DFT results

formula & symmetry & theory & E$_f$ [eV per atom] & measured \\
\hline
Ta2IrAl3 & P63/mmc & r²SCAN & -0.65 & - \\
Rb2CoTe3O12 & Pmna & r²SCAN+U & -1.33 & - \\
Co$_4$GaGeAs$_2$ & No. 6 & r²SCAN+rVV10 & -0.17 & - \\
NaHf$_2$RuBi$_2$ & No. 123 & r²SCAN & -0.38 & - \\
WNi$_{10}$Cu$_6$Al & No. 25 & r²SCAN & -0.05 & - \\
BaHgZn$_3$Te$_5$ & No. 198 & r²SCAN+rVV10 & -0.71 & - \\
GdTiNbO6 & P21/c & r²SCAN & -3.38 & - \\
BaCdSi & No. 129 & optB86b-vdW & -0.37 & - \\
Al$_7$O$_9$ & No. 12 & r²SCAN & -2.97 & - \\
SnS & I-4 & r²SCAN+rVV10 & -0.39 & SnS (Pnma): formation enthalpy = -24 kcal/mol (298 K) \\
TaNiPd & No. 129 & r²SCAN & -0.37 & - \\
ordered PtCd$_{0.5}$Zn$_{0.5}$ & No. 123 & r²SCAN & -0.53 & - \\
MgPtCd & No. 216 & r²SCAN & -0.49 & - \\
Pt$_3$Ag$_2$B & No. 63 & r²SCAN+D4 & -0.16 & - \\
BeHfTe & P-3m1 & r²SCAN & -0.46 & - \\
K7Nb8O24 & R3m & r²SCAN & -2.72 & - \\
Sr$_{15}$Ti$_{16}$SnO$_{48}$ & No. 146 & HSE06 & -3.21 & - \\
Pt2Nb4N3 & R-3m & r²SCAN & -1.00 & - \\
HgAlPSe & No. 29 & r²SCAN+rVV10 & -0.51 & - \\
Ag2SnTe2S & Cmc21 & r²SCAN+rVV10 & -0.16 & - \\
Nb$_2$Te$_3$SeI$_4$ & No. 1 & r²SCAN+rVV10 & -0.53 & - \\
B2AsP & Pca21 & r²SCAN+rVV10 & -0.30 & - \\
La$_7$SbO$_{12}$ & No. 148 & r²SCAN+rVV10 & -3.36 & - \\
In3As2 & P-3m1 & r²SCAN+rVV10 & 0.06 & - \\